Simulation summary

wolframite-type GaTaO4 by DFT-HSE06 → high-frequency dielectric constant 4.35, lowest optical phonon frequency at Γ 117 1/cm, wavenumber of the highest vibrational mode at the Brillouin zone center with TO–LO splitting 851 1/cm
InGa2AlO6 [C2/c] by DFT-r2SCAN → high-frequency dielectric constant 3.65, lowest optical phonon frequency at Γ 81 1/cm, wavenumber of the highest vibrational mode at the Brillouin zone center with TO–LO splitting 817 1/cm
fergusonite ErNbO4 by DFT-r2SCAN → high-frequency dielectric constant 4.51, lowest optical phonon frequency at Γ 118 1/cm, wavenumber of the highest vibrational mode at the Brillouin zone center with TO–LO splitting 845 1/cm
pyrochlore Y2Ge2O7 [Fd-3m] by DFT-r2SCAN → high-frequency dielectric constant 4.08, lowest optical phonon frequency at Γ 84 1/cm, wavenumber of the highest vibrational mode at the Brillouin zone center with TO–LO splitting 753 1/cm
ZrSiO4 [I41/amd] by DFT-r2SCAN → high-frequency dielectric constant 3.88, lowest optical phonon frequency at Γ 138 1/cm, wavenumber of the highest vibrational mode at the Brillouin zone center with TO–LO splitting 1100 1/cm; vs experiment: electronic permittivity = 3.84 (zircon, at optical frequencies, approximate)
SrAl2SiO3N2 [P212121, #19] by DFT-r2SCAN → high-frequency dielectric constant 3.28, lowest optical phonon frequency at Γ 78 1/cm, wavenumber of the highest vibrational mode at the Brillouin zone center with TO–LO splitting 1035 1/cm
zircon-type YVO4 by DFT-r2SCAN → high-frequency dielectric constant 3.96, lowest optical phonon frequency at Γ 93 1/cm, wavenumber of the highest vibrational mode at the Brillouin zone center with TO–LO splitting 967 1/cm
Y2GeO5 [C2/c] by DFT-HSE06 → high-frequency dielectric constant 3.14, lowest optical phonon frequency at Γ 81 1/cm, wavenumber of the highest vibrational mode at the Brillouin zone center with TO–LO splitting 854 1/cm
Lu2MoO6 [C2/c, #15] by DFT-HSE06 → high-frequency dielectric constant 4.15, lowest optical phonon frequency at Γ 68 1/cm, wavenumber of the highest vibrational mode at the Brillouin zone center with TO–LO splitting 912 1/cm
ZnNiSi2O6 [C2/c, #15] by HSE06, on the structure from r²SCAN+U → high-frequency dielectric constant 3.04
SrPO3F [P21/c] by DFT-HSE06 → high-frequency dielectric constant 2.41, lowest optical phonon frequency at Γ 76 1/cm, wavenumber of the highest vibrational mode at the Brillouin zone center with TO–LO splitting 1272 1/cm
LaMoO4 [C2/c] by HSE06, on the structure from r²SCAN+U → high-frequency dielectric constant 4.62
K2V3O8 fresnoite by HSE06, on the structure from r²SCAN → high-frequency dielectric constant 3.17
La2Mo2O9 [P1] by DFT-r2SCAN → high-frequency dielectric constant 4.37, lowest optical phonon frequency at Γ 59 1/cm, wavenumber of the highest vibrational mode at the Brillouin zone center with TO–LO splitting 964 1/cm
MoAs2O7 [P21/c, #14] by DFT-r2SCAN → high-frequency dielectric constant 3.53
SmBiO4 [C2/c] by DFT-r2SCAN → high-frequency dielectric constant 5.30, lowest optical phonon frequency at Γ 95 1/cm, wavenumber of the highest vibrational mode at the Brillouin zone center with TO–LO splitting 645 1/cm
CaV2O6 [C2/m, #12] by DFT-r2SCAN → high-frequency dielectric constant 3.74, lowest optical phonon frequency at Γ 113 1/cm, wavenumber of the highest vibrational mode at the Brillouin zone center with TO–LO splitting 1051 1/cm
beta-Cs3Sb2Cl9 by DFT-r2SCAN → high-frequency dielectric constant 3.67
Al2Te4O11 [P21/c, #14] by DFT-HSE06 → high-frequency dielectric constant 3.64, lowest optical phonon frequency at Γ -31 1/cm, wavenumber of the highest vibrational mode at the Brillouin zone center with TO–LO splitting 889 1/cm
Lu2Te4O11 [C2/c, #15] by DFT-HSE06 → high-frequency dielectric constant 4.16, lowest optical phonon frequency at Γ 35 1/cm, wavenumber of the highest vibrational mode at the Brillouin zone center with TO–LO splitting 834 1/cm
BaNd2CoO5 [Immm, #71] by HSE06, on the structure from r²SCAN → high-frequency dielectric constant 4.24
Bi4Ta2O11 [P-1, #2] by DFT-HSE06 → high-frequency dielectric constant 5.20, lowest optical phonon frequency at Γ 43 1/cm, wavenumber of the highest vibrational mode at the Brillouin zone center with TO–LO splitting 917 1/cm
scheelite GdTaO4 by HSE06, on the structure from r²SCAN → high-frequency dielectric constant 4.08
Ba2BiInS5 [Cmc21, #36] by DFT-r2SCAN → high-frequency dielectric constant 6.25